{"compound": "CdCoO2", "space_group": "P4/mmm, #123", "method": "GGA-PBEsol", "mean atomic volume [Å3/atom]": 11}